- O vacancy with Mg in place of Hf beside it near the interface of amorphous HfO2 on amorphous SiO2, 1.2 Å into the a-HfO2 from interface 1: HSE06 (remark: one site in one model; a metastable level; a nearby site is lower; a lower state of another sort isn't counted; this method missed its lab check) (-1/-2) charge transition level above the a-HfO2 VBM 4.53 eV